Computed values

Task: estimate the r²SCAN result for Ba2YO3Br (P4/nmm).
Answer: elastic stiffness constant C$_{11}$ 121 GPa, elastic stiffness constant C$_{12}$ 54.8 GPa, elastic stiffness constant C$_{13}$ 31.9 GPa, elastic stiffness constant C$_{33}$ 75.6 GPa, elastic stiffness constant C$_{44}$ 27.3 GPa and elastic stiffness constant C$_{66}$ 52.8 GPa

Task: estimate the r2SCAN+U result for Fe$_{2}$(PO$_{4}$)Cl (C2/c, #15).
Answer: electron effective mass along a direction 3° from [100] 34 m0